DFT results

r²SCAN+rVV10 gives the 119Sn Mössbauer spectrum of LiSn2Br6 (Pnnm) a Sn Mössbauer shift δ (w.r.t. CaSnO$_{3}$ or SnO$_{2}$) of 3.49 mm/s, a nuclear quadrupole splitting of Sn of 0.19 mm/s, a V$_{zz}$(Sn) of -2.01 ×10²¹ V/m² and a η of the EFG at Sn of 0.88.

DFT (r2SCAN) predicts that LaPd$_{2}$GeSi (No. 107) has an unscreened free-carrier plasma energy ħω_p of 5.13 eV, a minimum Drude plasma frequency over polarization directions of 4.46 eV, a lowest-energy plasmon of 14.19 eV, a localised surface plasmon Q factor (−ε$_{1}$/ε$_{2}$) for 633 nm light of 0.24, a solar absorptivity of the opaque material of 43 % and a visible light transmission (VLT) through a 10 nm film of 43 %.

DFT (r2SCAN) predicts that RbSb(CO$_{3}$)$_{2}$ (No. 15) has a mean Bader atomic volume of rubidium of 27.1 Å3, a mean Bader atomic volume of antimony of 19.5 Å3, a mean Bader atomic volume of carbon of 3.3 Å3 and a mean Bader atomic volume of oxygen of 16.5 Å3.

DFT (r2SCAN) gives Ni$_{3}$Zn$_{2}$Sn$_{2}$ (No. 160) a Ni 3d PDOS at E$_{F}$ (states/eV/Ni atom) of 0.58, a Zn 3d PDOS at E$_{F}$ (states/eV/Zn atom) of 0.011, a Sn 5s PDOS at E$_{F}$ (states/eV/Sn atom) of 0.073 and a Sn 5p PDOS at E$_{F}$ (states/eV/Sn atom) of 0.44.